Calculated properties

Formula  Symmetry  Case  Functional  Remark  DOS within ~0.4 eV of EF [states/eV per atom]
Hg  P6/mmm  neutral O interstitial, 27-atom cell  PBEsol  -  0.286
PtIrMo6  Pm-3, no. 200  substitutional Pb impurity at the Pt site (PbPt), 1 in 4  r²SCAN  doubtful: the average over energy may be far from the value at the Fermi level itself, and can even change the other way  0.987
A15 Ta3Ge  -  neutral Ge vacancy (VGe), 32-atom cell  r²SCAN  -  0.920
B2 AlSc  Pm-3m, no. 221  substitutional In impurity at the Al site (InAl), 1 in 16  RPBE  -  0.521